Simulation summary

- third intermediate in the aqueous cleavage of the Si-N bond of Si(NH2)2F-NHSiH3 (a cluster model of silicon nitride) by water, 4 further explicit waters, in pure water, associative path; at this point: adduct: ωB97M-V/SMD//B3LYP-D4 Wiberg bond index of the Si–N bond to the leaving group 0.76, net atomic charge of the silicon centre from intrinsic atomic orbitals 1.81 e, net atomic charge of the leaving N from IAO population analysis -1.19 e, Wiberg bond order of the new Si–O bond 0.66
- Os (P63/mmc), I1 stacking fault on (0001), under 2% tensile biaxial strain in the plane: LDA on r2SCAN geometries (remark: not checked against measurements) fault energy per unit area 467 mJ/m²
- bare W(110), ordered monolayer of the thiol C8H18S (R-SH → RS* + ½ H2, R = octyl), 3.54 molecules per nm², 1 per cell: r2SCAN+rVV10 on rev-vdW-DF2 geometries (remark: not checked against measurements) per-molecule reaction energy ΔE$_r$ (from the uncoated surface and gaseous reactant, ΔE$_r$ < 0 favorable) -3.16 eV, substrate work function before coating 5.02 eV
- amorphous SiO2 with 4.1 OH per nm², band of the rock of CH3 bonded to Si (the 2nd highest in wavenumber of 3 such; one mode per cell) at the reacting site before the step O-H* + O-SiMe2(NMe2)* → (O)2SiMe2* + HNMe2 (earlier: SiMe2(NMe2)2 binds at O-H and loses NMe2 as HNMe2), 1.5 nm² cell: PBEsol (remark: not checked against measurements; one small patch, and a learned potential made the glass) per-cell infrared absorption intensity for light polarized normal to the surface 0.1 km/mol
- t-phase ZrO$_2$ (space group P42/nmc), in-plane lattice fixed to the polar phase's (101) plane at +3% biaxial strain, most stable orientation of this phase: r²SCAN (remark: the same calculation in r2SCAN+rVV10 missed its lab check; the tetragonal cell is distorted, and is tetragonal only on average) mean static relative permittivity at constant strain 27.8, static κ normal to the film at fixed strain, fourfold axis about 45° off the film normal 25.4, minimum principal static dielectric constant (clamped, constant strain) 18.5, intermediate principal low-frequency dielectric constant at constant strain, ionic plus electronic 31.9, highest principal component of the static clamped-strain permittivity 33.0
- Ge–Br pair (neutral atoms, isolated), zero of energy at infinitely separated atoms, lowest electronic state obtained: scalar-relativistic Hartree-Fock (remark: not checked against measurements) V(r = 2 Å) -1.170 eV
- model structure 2 for the SiO$_2$-on-Si(001) system, O atom (bonded to 2 Si at 1.62 to 1.64 Å with an angle of 144°; 3.5 Å from the defect's centre; 2.8 Å into the Si from the interface) at a regular Si-Si bond with added H (charge 0; spin moment 1 μB; 1.8 Å into the Si from the interface) in a stack: PBEsol ΔSCF on HSE06 geometries (remark: atoms' shifts narrowly missed their lab check; one small model of the interface; the mean of any spin-split line; atoms move off their sites; the passivant doesn't stay bonded at the defect; the named bond stays whole, and another breaks; includes this model's interface dipole) O 1s BE shift (reference: mean peak position inside the amorphous SiO$_2$, defect absent) -1.58 eV
- bare AlN(10-10), Si atom (bonded to 3 C and Cl) of intact adsorbed SiMe3Cl, coverage 1.08 per nm²: r2SCAN ΔSCF on r2SCAN+rVV10 geometries (remark: not checked against measurements; at best metastable, as a reacted form is lower) ΔBE(Si 2p3/2) vs. Si bonded to 3 C and 1 Cl in Me3SiCl(g) -0.04 eV, initial-state part of the Si 2p3/2 shift (relative to Si bonded to 3 C and Cl in gaseous SiMe3Cl) 1.12 eV, final-state (screening) part of the Si 2p3/2 shift (relative to Si bonded to 3 C and Cl in gaseous SiMe3Cl) -1.16 eV
- Si-I, $\mathrm{Co_{i}}$ diffusion, path: the lowest for long-range travel, charge 0: DD-r2SCAN (remark: a rival form or path lies close; the same calculation in r2SCAN missed its lab check) minimum eigenvalue of ΔP$_{ij}$ = P$_{ij}$(saddle) − ⟨P$_{ij}$(ground state)⟩, averaged over orientations, P being the elastic dipole tensor (positive for expansion) 1.8 eV, intermediate principal value of the saddle-point elastic dipole tensor relative to the orientation-averaged ground state (positive = expansive) 2.6 eV, max. principal value of the migration dipole tensor, transition state minus orientational average of the ground state (> 0 for expansion) 4.2 eV
- Cu$_2$O(100) with 5.6 bridging OH per 100 Å² (model for the native oxide on copper), reaction RuCpEt(CO)2 → C9H9O2Ru* + H* (by C-H scission; RuCpEt(CO)2 = dicarbonyl(cyclopentadienyl)(ethyl)ruthenium), 1.43 nm² supercell: rev-vdW-DF2//r2SCAN+rVV10 (remark: not checked against measurements) energy change from isolated reactants to adsorbed products, surface annealed -0.53 eV
- gaseous RuF(CO), name: carbonylfluororuthenium: r2SCAN-D4//ωB97X-D3(BJ) (remark: not checked against measurements) electron affinity at the fixed neutral geometry 2.10 eV, adiabatic electron affinity EA_ad 2.34 eV, anion vertical electron detachment energy (VEDE) 2.55 eV
- amorphous sp²-bonded BN, one H2 molecule, at one cell's bottleneck, in a ring of 9 B and 9 N atoms, centred 2.15 Å from the nearest atom of the undisturbed glass, closest contact H to N 1.96 Å: r2SCAN+rVV10 (remark: not checked against measurements; the glass is a bond-switching model; for the intact gas, which may also react with the glass) bottleneck energy of the easiest permeation path through the glass, relative to the permeant in vacuum 0.46 eV, diffusion barrier (highest point on the lowest-barrier path through the glass, relative to the lowest-energy site) 0.62 eV, ZPE correction to the permeation barrier 0.12 eV